Simulation summary

In6NP4As (space group P3m1) / GFN1-xTB (tight binding) / bulk modulus 63 GPa
hexagonal PtSn / HSE06 hybrid DFT / computed band gap 0.00 eV; vs lab value: band gap 0 eV (B8_1, a metal, no gap)
Ba4In (space group I4/m) / DFT (PBEsol) / lowest optical phonon at the zone centre (negative if imaginary) 49.36 cm⁻¹
Cs2NaLi2Br5 (cesium sodium lithium bromide) (space group P1), ordered, space group P1 / DFT-LDA / hole mass (harmonic mean over directions) 1.285 m_e
Fr2PdH4 (francium palladium hydride) (space group I4/mmm) / DFT (PBEsol) / elastic constant C33 25.58 GPa / elastic constant C44 5.49 GPa / Poisson's ratio (Hill average) 0.332 / longitudinal speed of sound in a polycrystal 1.883 km/s / transverse speed of sound in a polycrystal 0.945 km/s / elastic Debye temperature 108.3 K
Y2ZnHfO6 (yttrium zinc hafnium oxide) (space group C2/m) / DFT-LDA / computed smallest direct gap 3.914 eV
SnGeSSe (space group P21/m) / SCAN (remark: doubtful: it includes the strain energy of another functional's geometry) / formation energy -0.33 eV per atom
β-Mn-type Mo3Al2C, uniaxial [111] strain of -1.6% / PET-MAD-S 1.6 (machine-learned potential) / energy relative to the unstrained cell 3.941 meV/atom / uniaxial stress, positive in tension -5.958 GPa
Ti5W intermetallic (space group Amm2) / PET-OMat-S (machine-learned potential) / volume 17.0 Å³ per atom
PtCuAl intermetallic (space group Imma) / r2SCAN meta-GGA (remark: doubtful: it includes the strain energy of another functional's geometry) / formation energy -0.46 eV per atom
Ti5MoFe6 intermetallic (space group Immm) / WC / magnetic moment 0.13 μB per atom
PbSrAsBr (space group R3m) / r2SCAN+rVV10 / onset of strong absorption (10 per μm) 2.296 eV / reflectance at 589 nm 29.79 % / refractive index at 589 nm 3.382 / extinction coefficient at 589 nm 0.259 / refractive index at 193 nm 0.905 / extinction coefficient at 193 nm 1.770
Ti4Pt2Si3Ge (space group Amm2) / N12 / volume 14.6 Å³ per atom
PdB (space group I41/amd) / MACE-MPA-0 (machine-learned potential) / formation energy 0.00 eV per atom
KGaPbS4 (potassium gallium lead sulfide) (space group I-4) / HSE06 hybrid DFT / computed smallest direct gap 2.749 eV / hole mass (harmonic mean over directions) 1.366 m_e
RhAu8 intermetallic (space group I4/mmm), uniaxial [001] strain of -1.5% / SOGGA / density of states within about 0.2 eV of the Fermi level 0.525 states/eV per atom / energy relative to the unstrained cell 0.411 meV/atom / uniaxial stress, positive in tension -0.537 GPa